First-principles data

Pb₆SSeTe₄ (#8), under biaxial strain of -1% in the (100) plane by DFT-HSE06 => longest distance from Se to its first shell of neighbours 3.171 Å, strain normal to the (100) plane 0.139 %
β-tin(II) selenide, under uniaxial strain of +1% in the [001] direction by r2SCAN+rVV10 => longest distance from Se to its first shell of neighbours 3.016 Å, mean transverse strain -0.260 %
SeOH₂ (#29), at p = 3 GPa by HSE06+D3 => longest distance from Se to its first shell of neighbours 1.481 Å, change in volume -18.23 %